Computed values

- zirconium mononitride (ZrN) (space group Fm-3m), pure shear stress on the (110) plane in the [1-10] direction: r2SCAN shear stress based on instantaneous area at a shear strain γ of 1.4% 2.93 GPa, shear stress based on instantaneous area at a shear strain γ of 3.5% 7.35 GPa, shear stress based on instantaneous area at a shear strain γ of 7% 14.5 GPa, shear stress based on instantaneous area at a shear strain γ of 10.5% 20.6 GPa
- Pd2Si (space group P-62m), Fe2P-type structure, in shear on (01-10) along [0001], other stresses relaxed: r2SCAN shear stress based on instantaneous area at a shear strain γ of 1.4% 1.45 GPa, shear stress based on instantaneous area at a shear strain γ of 3.5% 3.58 GPa, shear stress based on instantaneous area at a shear strain γ of 7% 6.95 GPa
- scandium mononitride (ScN) (space group Fm-3m), pure shear stress on the (111) plane in the [11-2] direction: r2SCAN (remark: past the first instability in r2SCAN) shear stress based on instantaneous area at a shear strain γ of 52.5% 40.9 GPa
- germanium(IV) nitride (Ge3N4) (space group P63/m), β-Si3N4 structure, (0001)[-12-10] shear, other stress components relaxed: r2SCAN shear stress based on instantaneous area at a shear strain γ of 1.4% 0.98 GPa, shear stress based on instantaneous area at a shear strain γ of 3.5% 2.49 GPa, shear stress based on instantaneous area at a shear strain γ of 7% 4.89 GPa, shear stress based on instantaneous area at a shear strain γ of 10.5% 7.24 GPa, shear stress based on instantaneous area at a shear strain γ of 14% 9.52 GPa, shear stress based on instantaneous area at a shear strain γ of 17.5% 11.7 GPa
- beryllium telluride (BeTe) (space group F-43m), pure shear stress on the (111) plane in the [-1-12] direction: r2SCAN shear stress based on instantaneous area at a shear strain γ of 21% 8.70 GPa, shear stress based on instantaneous area at a shear strain γ of 24.5% 9.91 GPa, shear stress based on instantaneous area at a shear strain γ of 28% 10.7 GPa, shear stress based on instantaneous area at a shear strain γ of 29.8% 10.8 GPa, shear stress based on instantaneous area at a shear strain γ of 30.6% 10.7 GPa, shear stress based on instantaneous area at a shear strain γ of 31.5% 10.2 GPa
- boron arsenide (BAs) (space group F-43m), pure shear stress on the (001) plane in the [110] direction: r2SCAN shear stress based on instantaneous area at a shear strain γ of 28% 28.1 GPa
- cobalt (Co) (space group P63/mmc), pure shear stress on the (10-10) plane in the [-12-10] direction: r2SCAN shear stress based on instantaneous area at a shear strain γ of 5.2% 2.21 GPa, shear stress based on instantaneous area at a shear strain γ of 5.7% 2.07 GPa
- WS2 (space group P63/mmc), 2H polytype, in shear on (10-10) along [-12-10], other stresses relaxed: optB88-vdW (remark: past the first instability in r2SCAN+rVV10) shear stress based on instantaneous area at a shear strain γ of 14% 10.3 GPa, shear stress based on instantaneous area at a shear strain γ of 17.5% 11.4 GPa, shear stress based on instantaneous area at a shear strain γ of 21% 11.9 GPa, shear stress based on instantaneous area at a shear strain γ of 24.5% 11.7 GPa, shear stress based on instantaneous area at a shear strain γ of 28% 11.2 GPa
- magnesium aluminum oxide (MgAl2O4) (space group Fd-3m), spinel structure, shear on (111) along [1-10], other stresses relaxed: r2SCAN shear stress based on instantaneous area at a shear strain γ of 1.4% 1.10 GPa, shear stress based on instantaneous area at a shear strain γ of 3.5% 2.72 GPa, shear stress based on instantaneous area at a shear strain γ of 7% 5.25 GPa, shear stress based on instantaneous area at a shear strain γ of 10.5% 7.46 GPa, shear stress based on instantaneous area at a shear strain γ of 14% 9.25 GPa, shear stress based on instantaneous area at a shear strain γ of 17.5% 10.6 GPa
- cobalt disilicide (CoSi2) (space group Fm-3m), C1 fluorite lattice, fully relaxed shear along [001] on the (110) plane: RPBE shear stress based on instantaneous area at a shear strain γ of 1.4% 1.20 GPa, shear stress based on instantaneous area at a shear strain γ of 3.5% 2.94 GPa, shear stress based on instantaneous area at a shear strain γ of 7% 5.30 GPa, shear stress based on instantaneous area at a shear strain γ of 10.5% 6.70 GPa
- silicon carbide (SiC) (space group P63mc), 6H phase, sheared along [1-100] on (0001), remaining stresses zero: RPBE shear stress based on instantaneous area at a shear strain γ of 1.4% 2.21 GPa, shear stress based on instantaneous area at a shear strain γ of 3.5% 5.51 GPa, shear stress based on instantaneous area at a shear strain γ of 7% 10.8 GPa, shear stress based on instantaneous area at a shear strain γ of 10.5% 15.7 GPa, shear stress based on instantaneous area at a shear strain γ of 14% 20.1 GPa, shear stress based on instantaneous area at a shear strain γ of 17.5% 23.7 GPa
- Ni2Al3 (space group P-3m1), D513 structure, in shear on (0001) along [-12-10], other stresses relaxed: RPBE (remark: the indices depend on the axes' setting, which may be turned 180° about c from the usual one) shear stress based on instantaneous area at a shear strain γ of 18.4% 12.5 GPa, shear stress based on instantaneous area at a shear strain γ of 19.2% 12.4 GPa, shear stress based on instantaneous area at a shear strain γ of 20.1% 11.9 GPa, shear stress based on instantaneous area at a shear strain γ of 21% 8.56 GPa